DFT results

Zr4SbC2As [P-6m2] by PBEsol (remark: without LO-TO splitting) => ω_max(Γ) 538 cm-1